Calculated properties

YScCTe [P-3m1]; r²SCAN; formation energy per atom -1.1 eV per atom
CoNiAu2Sn8 [I4/mmm]; AM05 (remark: doubtful: it includes the strain energy of another functional's geometry); formation energy per atom -0.1 eV per atom
NaZn4As3 [R-3m]; PET-MAD-S 1.6 (machine-learned potential); formation energy per atom -0.4 eV per atom
Zr2NbRh [P4/mmm]; r2SCAN-L; formation energy per atom -0.4 eV per atom